{"compound": "orthorhombic ordered Sn0.5Si0.5O2", "space_group": "Cmmm, No. 65", "system": "+1.2% biaxial strain in the (010) plane", "method": "RPBE", "wavenumber of the lowest-lying optical phonon at the Brillouin zone centre (negative if imaginary) [1/cm]": 142.1}